compound	symmetry	case	functional	remark	result	experiment
VWSe₃Te	C2/m	-	PBEsol	-	density of states N(E) averaged over approximately EF ± 0.4 eV 0.493 states/eV per atom	-
GeS	Amm2	on the lattice of SnS	HSE06	-	lowest photon energy hν with α ≥ 10 μm⁻¹ 1.808 eV; reflectance (589 nm) 32.84 %; n(589 nm) 3.556; extinction coefficient at 589 nm 0.651; n(193 nm) 1.532; extinction coefficient at 193 nm 2.354	unstrained GeS (Pnma): refractive index 3.267 (at 589 nm)
NaAc2FeO6	Fm-3m	-	r2SCAN+rVV10	not the ground state	effective mass of electrons 1.40 m0	-
Sr₂ZnWO₆	Fm3̄m	-	r2SCAN+rVV10	-	calculated direct band gap 3.404 eV	-
TiPt₂S₅Se	Cm	+1.5% uniaxial strain parallel to [100]	PBE0	-	calculated band gap 2.06 eV	-
ThCr2Si2-type BaPd2As2	I4/mmm	at 1.5 GPa	PET-OMAD-S (machine-learned potential)	without LO-TO splitting	highest phonon wavenumber at q = 0 (without LO–TO splitting) 184 1/cm	-
Cd₂CuHgTe₄	Pmm2	-	PBEsol	-	cell volume per atom 31.3 Å^3/atom	-
Sn₄Zn₂S₃Se₃	C2/m	-	PBEsol	-	density of states N(E) averaged over approximately EF ± 0.4 eV 0.148 states/eV per atom	-
SrNiPdGaSi	Pma2	-	HSE06	-	density of states N(E) averaged over approximately EF ± 0.4 eV 0.451 states/eV per atom	-
SrMg₂NiF₈	P2/m	120° spiral magnetic order	PBEsol	-	mean nearest-neighbour distance 2.033 angstrom	-
VGeO₄	I4̄	-	MACE-MPA-0 (machine-learned potential)	doubtful: it relaxed to a cell whose proportions differ from the given one's by over 8%	lowest optical phonon frequency at Γ (imaginary shown as negative) 83.55 1/cm	-
H₃PS₄	Cm	-	TASK	-	harmonic average of the effective mass of holes over crystal directions 1.652 m0	-
CdCuO2	I-42d	-	MACE-MPA-0 (machine-learned potential)	-	C11 103.9 GPa; C12 109.8 GPa; C13 106.9 GPa; C33 133.6 GPa; C44 33.76 GPa	-
beta-Li₃N	-	applied [112̄0]–[11̄00] shear of +1.5%	GLLB-SC	-	effective mass of electrons 0.43 m0	-
BaAu₂Al₂	P4/nmm	0.5 GPa	LDA	-	density of states N(E) averaged over approximately EF ± 0.2 eV 0.613 states/eV per atom	-
CrNi₃	P6₃/mmc	-	v2-sregTM	not the ground state	density of states N(E) averaged over approximately EF ± 0.2 eV 1.157 states/eV per atom; spin polarization ratio near the Fermi energy 75.72 %; largest on-site spin moment 1.965 μ_B	-